| formula | symmetry | case | method | remark | result |
|---|---|---|---|---|---|
| Sn-doped (101̄3)[12̄10] symmetric tilt GB in hcp Ru | - | areal solute density 1/0.67 nm⁻² | DFT (PBEsol) | the same calculation in r2SCAN missed its lab check | segregation energy from a substitutional site in bulk Ru (negative if bound) (most stable site) -0.85 eV |
| a bilayer of GaSe-type Ga2SSe (S-Ga-Ga-Se from the bottom) on SnS2 in AbC BccB stacking | - | sites lettered from the bottom, anions in capitals, strained to a common lattice | optB86b-vdW | not checked against measurements | electrostatic potential step (vacuum above minus below) 317.8 mV; interlayer shear mode of rigid layers 16.4 cm-1; interlayer breathing mode of rigid layers 30.8 cm-1 |
| amorphous Ga-Zn oxide (Ga:Zn = 5:1) | - | O atom (bonded to 2 Ga and 1 Zn; to 2 Ga and 2 Zn without the defect; 2.64 Å from the defect) at an O vacancy (charge +2; the missing O was bonded to 2 Ga and 2 Zn; nearest metals Ga at 2.2 Å, Ga at 2.4 Å, Zn at 2.5 Å, Zn at 2.8 Å and Ga at 3.4 Å) | DFT (r2SCAN) | such values missed their lab check; a learned potential made the glass; the sign means little, as η is near 1 | quadrupole coupling C_Q of ¹⁷O 4.00 MHz; field-gradient asymmetry η 0.97 |
| HfO2/SiO2 on Si(110) | - | Hf atom (bonded to 6 O at 1.94 to 2.70 Å; 2.3 Å from the defect's centre; 1.4 Å into the amorphous HfO2 from the SiO2/HfO2 interface nearest the channel's upper face) at an O vacancy (charge +2; 0.6 Å into the amorphous SiO2 from the SiO2/HfO2 interface nearest the channel's upper face) in a stack | hybrid DFT (HSE06) | one small model of the interface; includes a wider rearrangement of the stack | intrinsic-atomic-orbital (IAO) charge of Hf (ground state) 1.59 e |
| α-cristobalite SiO₂(101) with a single-silanol density of 4.9 nm⁻² | - | band of the Mo-Cl stretch of Cl bonded to Mo (one mode per cell) at the reacting site after the step O-MoCl4* + AlEt3 → O-MoEtCl3* + AlEt2Cl (earlier: MoCl5 binds at O-H and loses Cl as HCl), cell area 1.6 nm² | DFT (PBEsol) | another conformer than in r2SCAN+rVV10; the product may have lower forms | mean length of the stretching bonds 2.248 Å |
| C on O's site in a stack of amorphous HfO2 and amorphous SiO2 between TiN(001) electrodes with 1.7 more O per nm² | - | in the electrode's outer plane at interface 2 (with the amorphous SiO2), at a site bonded to 1 Si + 1 Ti, 8.6×10¹³ per cm² | DFT (r2SCAN) | one site in one model; the defect moves or rebonds away from this site; includes a wider rearrangement of the stack; not checked against measurements | formation energy at the electrode's Fermi level (against graphite and O2 molecules) 6.60 eV |
| AlN | P6₃mc | vacant N site at the perfect screw dislocation of basal type, Burgers vector 1/3⟨11-20⟩, line along ⟨11-20⟩, core structure: shuffle set, in the middle of a six-membered ring, one defect per 12.4 Å of line | DFT (r2SCAN) | not checked against measurements | transition level above the bulk valence band (+1/0, in the bulk) 3.61 eV; transition level above the bulk valence band (0/-1, in the bulk) 4.27 eV; transition level above the bulk valence band (-1/-2, in the bulk) 4.62 eV |
| amorphous form of Ga₂O₃ | - | mean spectrum of 8 random O atoms, undefected host, quenched structure no. 7, broadening width 1 eV, energies corrected to reproduce the experimental peak in ZnO | r2SCAN with half a core hole | such values missed their lab check; a learned potential made the glass | onset of the O K-edge absorption (where the cross-section reaches 0.25 Mb) 532.72 eV; centroid of the O K-edge absorption (over 528 to 548 eV) 539.39 eV; peak energy of the O K-edge absorption (1st of 2 peaks) 535.2 eV; peak energy of the O K-edge absorption (2nd of 2 peaks) 538.8 eV |
| a-In-Ga-O (cation ratio In:Ga = 1:5) | - | O atom (bonded to 4 Ga; to 3 Ga without the defect; 3.55 Å from the defect) at interstitial H (charge -1; as a hydroxyl; nearest metals Ga at 2.4 Å, Ga at 2.6 Å, Ga at 2.7 Å, Ga at 2.7 Å and Ga at 2.8 Å) | LAK on r2SCAN geometries | such values missed their lab check; a learned potential made the glass; metals trap two of the electrons, and in HSE06 such forms are almost never as stable as charge +1 | quadrupole coupling C_Q of ¹⁷O -2.57 MHz |
| amorphous GeSe₂ network | - | one H2 molecule, most stable site in a single supercell, center 3.56 Å from the nearest unperturbed host atom, shortest guest–host distance d(H–Se) = 3.33 Å, static | r2SCAN+rVV10 | a learned potential made the glass | Bader charge of the molecule -0.01 e; bond length in the molecule 0.748 Å; largest displacement of an atom of the glass 0.07 Å; strain energy of the glass 0.00 eV |
| amorphous Ta2O5 with 4.7 OH per nm² | - | Ti atom (in C4H12N2Ti; bonded to 2 N, and to 3 O of the surface) of the adsorbed product of the step O-H* + O-Ti(NMe2)3* → (O)2Ti(NMe2)2* + HNMe2 (earlier: Ti(NMe2)4 binds at O-H and loses NMe2 as HNMe2), coverage 0.79 per nm² | r2SCAN on r2SCAN+rVV10 geometries | one small patch, and a learned potential made the glass; the surface is metastable, as it has a lower form; the product may have lower forms | Bader charge of Ti (ground state) 2.12 e; Bader charge of Ti (with the core hole, counting its charge) 1.88 e; adsorbate's gain of Bader electrons with the core hole (which overstates the charge transfer) 0.47 |
| hexagonal La₂O₃(0001) hydroxylated to 10.0 OH/nm² | - | reaction O-H* + O-Ta(NtBu)(NEt2)2* → (O)2Ta(NtBu)(NEt2)* + HNEt2 (later ligand exchange; following O-H* + Ta(NtBu)(NEt2)3 → O-Ta(NtBu)(NEt2)2* + HNEt2; the grafted Ta is bonded to one O and one OH of the surface), 1.20 nm² surface cell | transition-state theory on r2SCAN+rVV10 | this method missed its lab check on barriers; may be largely strain; other bonds change too; the products lie above the transition state | log10 of the rate constant of crossing the barrier in s⁻¹ (100 °C) 8.2; log10 of the rate constant of crossing the barrier in s⁻¹ (200 °C) 9.1; log10 of the rate constant of crossing the barrier in s⁻¹ (300 °C) 9.7; log10 of the rate constant of crossing the barrier in s⁻¹ (400 °C) 10.1 |
| amorphous In-Ga-Zn oxide (In:Ga:Zn = 2:1:2) | - | In atom (with a share of the trapped electrons; neighbours O at 2.08, 2.10 and 2.12 Å; nearest metal Zn at 2.56 Å; 5.11 Å from the defect) at interstitial H (charge -1; as a hydroxyl; nearest metals Zn at 2.6 Å, Zn at 2.7 Å, In at 2.7 Å, Ga at 3.0 Å and Zn at 3.2 Å) | HSE06 ΔSCF on r2SCAN geometries | not checked against measurements; a learned potential made the glass; it may ionize in a larger cell; metals trap two of the electrons, and in HSE06 such forms are almost never as stable as charge +1; includes a lasting rearrangement of the glass; without the cell's charged background, about 0.2 eV higher per unit of positive charge | core-level In 3d binding-energy shift (relative to its element's mean in the defect-free film) -0.71 eV |
| Cl-modified a-HfO₂ (O → 2 Cl, 5.0 per nm²), initially bare | - | recoil ejection of HfCl3 from the surface, 2.429 eV recoil of HfCl₃ as a whole along the outward surface normal, with 1 Hf-O and 2 Hf-Cl bonds to the surface and Hf 1.94 Å below the highest atom, 1.19 nm² cell, 0 K, single trajectory | r2SCAN molecular dynamics | may be off, as the trajectory didn't conserve energy well; a learned potential made the glass | gain in potential energy (at 41.04 fs) 0.51 eV; gain in potential energy (at 92.04 fs) 0.89 eV; gain in potential energy (at 152.04 fs) 1.40 eV; gain in potential energy (at 239.04 fs) 1.56 eV; gain in potential energy (at 356.03 fs) 1.65 eV; gain in potential energy (at 500.03 fs) 1.64 eV |
| the gas-phase dissociation SnF4(C2H4)⁻ (in loosely held pieces) → SnF3(C2H4) + F⁻ | - | - | ωB97M-V//ωB97X-D3(BJ) | not checked against measurements | dissociation energy at 0 K 3.50 eV |
| clean gold (111) surface | - | ordered monolayer of the phosphonic acid C2H7O3P (R-PO(OH)2 → RPO3H* + ½ H2, R = ethyl), 3.92 molecules per square nanometre, with 2 in the computational cell | rev-vdW-DF2 | not checked against measurements; without the herringbone reconstruction | reaction energy per molecule (from the uncoated surface and the gas, negative if favourable) -0.52 eV; reaction energy per area (from the uncoated surface and the gas, negative if favourable) -2.0 eV/nm²; work function of the uncoated surface 5.49 eV |
| Al₃Ni | Pnma | rearranged defect that replaces one Al with O | DFT (r2SCAN) | - | relaxation volume (192-site supercell) -5.2 Å³; distance from the defect atom to the nearest Al atom 1.83 Å; Bader charge of the O defect atom -1.88 e |
| SiH3N(CH3)2 adsorbed on Si-terminated PtSi(011) (axes b < a < c) precovered with 3.8 N(CH3)2 per nm² | - | 1.58 nm² cell | rev-vdW-DF2 | this method missed its lab check on clean surfaces | adsorption energy (negative if bound) -0.41 eV; change in adsorption energy from the clean surface (positive if weaker) 0.98 eV |
| reaction Ni(CH2CHCH2)(Cp)* → Ni(CH2CHCH)(Cp)* + H* on Si-terminated NiSi2(111) precovered with 5.2 CH3 per nm² | - | surface cell area 1.15 nm² | harmonic transition-state theory on RPBE//rev-vdW-DF2 | may be too fast, as any rise to the separated fragments isn't counted | log10 of the reaction probability per collision from the gas (300 °C, if the layer doesn't block it) -26.3 |
| H at an interstitial site near the interface of nitrided SiO₂ on 4H-SiC(112̄0) | - | 2.1 Å from interface 1 in a-SiO₂, bonded to 1 N for q = +1 and to 1 Si for q = -1 | hybrid DFT (HSE06) | one site in one model; its rebonding leaves an atom further out short of a bond | net spin moment (charge state 0) 1 μB; length of the H atom's shortest bond, to Si (charge state 0) 1.457 Å; intrinsic atomic orbital (IAO) charge of the H atom (charge state 0) -0.18 e; largest Hirshfeld spin of one atom, on C (charge state 0) 0.61 μB |
| GaN (P63mc) at a doping level of 1.2×10²¹ cm⁻³ (2.78% substitution of N by Sb) | - | without spin-orbit coupling, periodic arrangement of neutral dopant atoms, undoped bulk r2SCAN cell dimensions | TASK on r2SCAN geometries | not checked against measurements | shift on doping of the lowest level into which the valence band edge splits -0.158 eV; spectral weight of the lowest level into which the valence band edge splits 76 %; shift on doping of the second-lowest level into which the valence band edge splits 1.203 eV; spectral weight of the second-lowest level into which the valence band edge splits 17 % |
| Zr-doped GaN (P63mc, 1.39% of Ga sites substituted, 6.1×10²⁰ cm⁻³) | - | without spin-orbit coupling, periodic arrangement of neutral dopant atoms, undoped bulk r2SCAN cell dimensions | DFT (r2SCAN) | the same calculation in HSE06 missed its lab check | optical effective mass along c (undoped host with as many electrons in rigid bands) 0.343 m_e; optical effective mass perpendicular to c (undoped host with as many electrons in rigid bands) 0.386 m_e |
| Mg3CdTe4 | P-43m | B on Te's site, an ordered alloy | hybrid DFT (HSE06) | - | zero phonon line (electron capture at charge 0) 1.42 eV; relaxation energy (electron capture at charge 0) 0.41 eV; mean phonon energy (electron capture at charge 0) 27 meV; lower bound on the Huang Rhys factor (electron capture at charge 0) 15.1; classical barrier to nonradiative capture (electron capture at charge 0) 0.64 eV; emission peak if radiative (electron capture at charge 0) 1.02 eV |
| reconstructed variant of F-bearing amorphous Al₂O₃ | - | recoil ejection of AlF from the surface, outward-normal kick to the whole AlF group incl. shared ligands, 4 Al-O, 1 Al-F and 1 F-Al bonds to the surface, Al 2.99 Å below the highest atom, 1.11 nm² cell, 0 K, one trajectory, 21.05 eV recoil, departing fragment = kicked atoms plus ligands that stayed on them, minus any that broke away | r2SCAN molecular dynamics | a learned potential made the glass | force pulling the departing fragment back (at 55.93 fs) 4.29 eV/Å; force pulling the departing fragment back (at 77.75 fs) -3.93 eV/Å; force pulling the departing fragment back (at 95.45 fs) 1.14 eV/Å; force pulling the departing fragment back (at 113.92 fs) 0.38 eV/Å |
| N₂OSi₂ | Cmc2₁ | nitrogen antisite on the oxygen site complexed with an oxygen antisite on the nitrogen site, minimum-energy configuration at every charge state | hybrid DFT (HSE06) | not checked against measurements | change in formation energy at a hydrostatic volume change of -1.5% (charge 0) -8 meV; change in formation energy at a hydrostatic volume change of +1.5% (charge 0) 5 meV; change in formation energy at -2% biaxial strain in the (001) plane (charge 0) 75 meV; change in formation energy at +2% biaxial strain in the (001) plane (charge 0) -101 meV; change in formation energy at -1% strain under uniaxial stress along [100] (charge 0) 63 meV; change in formation energy at +1% strain under uniaxial stress along [100] (charge 0) -64 meV |
| interstitial O atom in the vicinity of the a-La₂O₃/a-SiO₂ interface | - | d = 3.2 Å from interface 1 into a-La₂O₃, first shell: 4 La / 1 O (charge +2), 4 La (charge -2) | hybrid DFT (HSE06) | one site in one model; a metastable level; includes a wider rearrangement of the stack; the defect moves or rebonds away from this site; not converged with the cell's size; its depth differs with its charge; this method missed its lab check; includes rebonding | vertical level above valence band of amorphous La2O3 (charge -1 to -2) 3.03 eV; relaxation energy after the vertical transition (charge -1 to -2) 2.12 eV; mass-weighted displacement ΔQ between the charge states (-1/-2) 30.3 amu^½ Å |
| hydroxylated rutile SnO₂(110), 4.7 OH_t and 4.7 OH_b per nm² | - | Sn atom (in C2H8NOSn; bonded to O and N, and to 3 O of the surface) of the adsorbed product of the step (O)2Sn(NMe2)2* + H2O → (O)2Sn(NMe2)(OH)* + HNMe2 (earlier: Sn(NMe2)4 binds at O-H and loses NMe2 as HNMe2, then the grafted group loses NMe2 as HNMe2 to another O-H), surface coverage 0.78 nm⁻² | HSE06 ΔSCF on r2SCAN+rVV10 geometries | its lab check passed, but had no case like this; one NMe2 had taken a further hydrogen beforehand, which the equation doesn't show; its calibration, in a metal, may not carry over; the product may have lower forms | core-level Sn 3d5/2 binding energy (from the vacuum level of the adsorbate-free surface, calibrated to one measured line) 492.72 eV |
| SiH₃CH₃* → SiH₂CH₃* + H* on the Ni-terminated (100) surface of δ-Ni₂Si (b < a < c setting) with 7.6 CH₃/nm² preadsorbed | - | surface cell area 1.05 nm² | RPBE//rev-vdW-DF2 | the layer rearranges into a higher form than its reference, and a lower one may exist; the search may have missed a lower arrangement of the layer; getting through the layer probably has a higher barrier; it binds differently on the clean surface | energy of the transition state less that on the clean surface, both relative to the gas 2.58 eV |
| c-Si | - | bismuth at a substitutional site complexed with a monovacancy, charge +1, spin 1, about Cs symmetry, nucleus: Si with 4 Si at 2.36 Å, 5.92 Å from the atom with the most spin, mean of 2 alike | PBEsol on HSE06 geometries | the ground state is unsure; not a gapped ground state in this method; the isotropic part lacks core polarization | isotropic ²⁹Si hyperfine coupling a -4.05 MHz; axial ²⁹Si hyperfine coupling b (A∥ = a + 2b) -1.12 MHz |
| the reaction SiF2N(CH3)2* → SiFN(CH3)2* + F* on Si-terminated Mo5Si3(110) | - | - | RPBE//rev-vdW-DF2 | not checked against measurements | reaction energy (each species adsorbed separately) 0.14 eV |
| ZnO | P63mc | wurtzite structure, under a constant hydrostatic pressure of 8 GPa, in shear on (0001) along [1-100], other stresses relaxed, stress and strain counted from the hydrostatic state | DFT (r2SCAN) | on a k-mesh that may miss the band edges | calculated band gap (at 17.5% shear strain) 1.20 eV; calculated band gap (at 21% shear strain) 1.20 eV; calculated band gap (at 24.5% shear strain) 1.20 eV; calculated band gap (at 28% shear strain) 1.21 eV; calculated band gap (at 31.5% shear strain) 1.22 eV; calculated band gap (at 33.2% shear strain) 1.23 eV |
| Cu substituting for Ta at the (11-22) twin boundary in WC-type TaN | - | one solute atom per 0.84 nm² | RPBE | not checked against measurements | Rice-Wang change in the work of separation per solute atom (negative if embrittling) (solute at its most stable site on either fracture surface) -0.83 eV |